Calculated properties

r2SCAN+rVV10 run on Pnma SnS(100) on F-43m ScPdSb(110) finished: work of separation = 0.99 J/m², shortest distance across = 2.63 Å, interface dipole = -0.26 eV
r2SCAN+rVV10 run on PdHg (111) (P4/mmm) grown on SnO (001) (P4/nmm) (remark: this method failed a lab check: work of separation) finished: work of separation = 1.29 J/m²
r2SCAN+rVV10 run on Y2SiO5 (10-1) (C2/c) grown on CdTe (100) (F-43m) finished: work of separation = 0.64 J/m², shortest distance across = 2.30 Å, interface dipole = -0.60 eV
r2SCAN+rVV10 run on V5Si3 (100) (I4/mcm) grown on LaSF (001) (P4/nmm) (remark: this method failed a lab check: work of separation) finished: work of separation = 1.97 J/m²
r2SCAN+rVV10 run on AlN (10-10) (P63mc) grown on Te (10-10) (P3121) finished: work of separation = 0.73 J/m², shortest distance across = 2.07 Å, interface dipole = 0.17 eV
r2SCAN+rVV10 run on RuO2 (101) (P42/mnm) grown on Pr2O2Se (0001) (P-3m1) (remark: this method failed a lab check: work of separation) finished: work of separation = 1.73 J/m²
r2SCAN+rVV10 run on Ga2AsP (112) (P-4m2) [zincblende (110)] grown on AlInP2 (100) (P-4m2) [zincblende (110)], lattice match 4 finished: work of separation = 2.02 J/m², shortest distance across = 2.36 Å, interface dipole = 0.00 eV
r2SCAN+rVV10 run on I4/mmm CaO2(001) on Pca21 ZrO2(100) finished: work of separation = 0.85 J/m², shortest distance across = 2.16 Å, interface dipole = -1.35 eV
r2SCAN+rVV10 run on P42/nmc ZrO2(100) on Pna21 MgGeN2(010) finished: work of separation = 1.71 J/m², shortest distance across = 1.86 Å, interface dipole = -1.48 eV
r2SCAN+rVV10 run on Si (100) (Fd-3m) grown on KN3 (001) (I4/mcm) finished: work of separation = 0.82 J/m², shortest distance across = 1.76 Å, interface dipole = 0.40 eV
r2SCAN+rVV10 run on V2AlC (0001) (P63/mmc) grown on Si2CN4 (100) (Aea2) (remark: this method failed a lab check: work of separation) finished: work of separation = 3.04 J/m²
r2SCAN+rVV10 run on ZnIn2Te4 (100) (I-4) grown on MgSiAs2 (101) (I-42d) finished: work of separation = 0.73 J/m², shortest distance across = 2.38 Å, interface dipole = 0.51 eV
r2SCAN+rVV10 run on CaTe (100) (Fm-3m) grown on ZnTe (110) (F-43m) finished: work of separation = 0.21 J/m², shortest distance across = 2.80 Å, interface dipole = -0.74 eV
r2SCAN+rVV10 run on Hf5Te4 (110) (I4/m) grown on KLaO2 (10-14) (R-3m) (remark: this method failed a lab check: work of separation) finished: work of separation = 1.06 J/m²
r2SCAN+rVV10 run on BaPdS2 (110) (Cmcm) grown on HfO2 (111) (Fm-3m) finished: work of separation = 0.56 J/m², shortest distance across = 2.63 Å, interface dipole = -1.30 eV
r2SCAN+rVV10 run on P-3m1 Ta2C(0001) on P-3m1 La2O3(0001) (remark: this method failed a lab check: work of separation) finished: work of separation = 1.88 J/m²
r2SCAN+rVV10 run on BaTe2 (112) (I4/mcm) grown on KMgH3 (110) (Pm-3m) finished: work of separation = 0.74 J/m², shortest distance across = 2.19 Å, interface dipole = 0.05 eV
r2SCAN+rVV10 run on Sr(111) on Al2O3(100) (β-gallia structure) (remark: this method failed its lab check) finished: work of separation = 0.37 J/m², work of adhesion (at most twice the metal's surface energy) = 0.37 J/m², contact angle = 98 degrees
r2SCAN+rVV10 run on BaMoO3 (111) (Pm-3m) grown on MgGeN2 (010) (Pna21) (remark: this method failed a lab check: work of separation) finished: work of separation = 2.49 J/m²
r2SCAN+rVV10 run on ZrO2 (100) (Pca21) grown on GaF3 (01-12) (R-3c) finished: work of separation = 1.97 J/m², shortest distance across = 1.86 Å, interface dipole = -1.76 eV
r2SCAN+rVV10 run on GeS (100) (Pnma) grown on CuBS2 (110) (I-42d) finished: work of separation = 0.34 J/m², shortest distance across = 3.29 Å, interface dipole = 0.12 eV
r2SCAN+rVV10 run on Li (110)/Ti-ended Ti5Si3 (0001) (Mn5Si3 type) finished: work of separation = 1.90 J/m², work of adhesion (at most twice the metal's surface energy) = 1.10 J/m², contact angle = 0 degrees, spacing = 1.33 Å
r2SCAN+rVV10 run on LaPb3 (111) (Pm-3m) grown on Ag2SiS3 (10-1) (P21/c) (remark: this method failed a lab check: work of separation) finished: work of separation = 0.49 J/m²
r2SCAN+rVV10 run on R-3m Ti5Al2C3(0001) on P-3m1 ZrTe2(0001) finished: work of separation = 2.07 J/m², shortest distance across = 2.68 Å, contact potential = -0.15 eV
r2SCAN+rVV10 run on P21/c SrNb2O6(010) on Pnma La2TiO5(001) finished: work of separation = 1.46 J/m², shortest distance across = 1.94 Å, interface dipole = 0.78 eV
r2SCAN+rVV10 run on BaTiSi3O9 (11-20) (P-6c2) grown on Ta2O5 (100) (C2/c) finished: work of separation = 1.21 J/m², shortest distance across = 1.61 Å, interface dipole = 1.32 eV
r2SCAN+rVV10 run on K2Pt (110) (Fm-3m) grown on Cs2PbCl6 (110) (Fm-3m) finished: work of separation = 1.44 J/m², shortest distance across = 2.25 Å, interface dipole = -2.42 eV
r2SCAN+rVV10 run on TiAl3 (001) (I4/mmm) grown on BaO (100) (Fm-3m) (remark: this method failed a lab check: work of separation) finished: work of separation = 1.72 J/m²
r2SCAN+rVV10 run on FeNi3 (100) (Pm-3m) grown on MgPd (100) (Pm-3m) finished: work of separation = 3.33 J/m², shortest distance across = 2.39 Å, contact potential = 0.26 eV
r2SCAN+rVV10 run on Fm-3m CoSi2(110) on P-4m2 HgCdTe2(112) [zincblende (110)] (remark: this method failed a lab check: work of separation) finished: work of separation = 1.18 J/m²
r2SCAN+rVV10 run on HgCdTe2 (100) (P-4m2) [zincblende (110)] grown on Te3SeO8 (001) (P-1) finished: work of separation = 0.30 J/m², shortest distance across = 2.49 Å, interface dipole = 0.72 eV
r2SCAN+rVV10 run on Si (110) (Fd-3m) grown on SrNb2O6 (010) (P21/c) finished: work of separation = 1.33 J/m², shortest distance across = 1.70 Å, interface dipole = 1.62 eV